Simulation summary

r²SCAN+U gives Cr2NbO6 in P21 a calculated energy band gap of 0.00 eV.
GW (G0W0 from r²SCAN) predicts that BaV2F12 in R-3m has a calculated energy band gap of 6.74 eV.
HSE06 hybrid DFT predicts that Si2O3Se in Ima2 has a calculated energy band gap of 5.20 eV.
HSE06 hybrid DFT gives KAuSe2 in P4/mbm a calculated energy band gap of 1.59 eV.
HSE06 hybrid DFT predicts that TlIn3S5 in P2_1/m has a calculated energy band gap of 2.22 eV.
HSE06 hybrid DFT predicts that AgZnAs in F-43m has a calculated energy band gap of 0.00 eV.
r²SCAN0 predicts that rock-salt BeO has a calculated energy band gap of 11.98 eV. When BeO (wurtzite, P63mc) is measured, the band gap is 10.5 eV (approximate value).
r2SCAN meta-GGA predicts that CaAl2HfO6 in Pmn21 has a calculated energy band gap of 5.88 eV.
HSE06 hybrid DFT gives IrO(OH) in Pmn21 a calculated energy band gap of 3.14 eV.
r2SCAN meta-GGA predicts that Cu3ZrO4 in P2_1/c has a calculated energy band gap of 0.00 eV.
r2SCAN meta-GGA predicts that Rb3RhO2 in P4_12_12 has a calculated energy band gap of 1.72 eV.
r²SCAN+rVV10 predicts that NiTi2Te4 in P-3m1 has a calculated energy band gap of 0.00 eV.
r2SCAN meta-GGA gives GeNbO in I4/mmm a calculated energy band gap of 0.00 eV.
an optimally tuned hybrid with spin-orbit coupling predicts that CsPbBSe3 in P2_13 has a calculated energy band gap of 3.08 eV.
HSE06 hybrid DFT gives Tl2NiF6 in P42/mmc a calculated energy band gap of 3.28 eV.
DD-RSH-CAM gives ScAl3B4O12 in C2 a calculated energy band gap of 9.24 eV.
r2SCAN meta-GGA gives HfRuPo in F-43m a calculated energy band gap of 0.00 eV.
HSE06 hybrid DFT predicts that LaMoN3 in P4mm has a calculated energy band gap of 0.00 eV.
HSE06 hybrid DFT gives Mg5Sn3Ge2P10 in Pna21 a calculated energy band gap of 2.16 eV.
r2SCAN meta-GGA predicts that Ba3O2(O2) in P6_3/mmc has a calculated energy band gap of 2.35 eV.
HSE06 hybrid DFT gives CuAu2O4 in Fddd a calculated energy band gap of 2.48 eV.
r²SCAN+U gives ZnNi2ZrO5 in P3 a calculated energy band gap of 3.59 eV.
r2SCAN meta-GGA gives Co3Ru in P6_3/mmc a calculated energy band gap of 0.00 eV.
r²SCAN+rVV10 gives HgBe3O4 in P-62c a calculated energy band gap of 0.00 eV.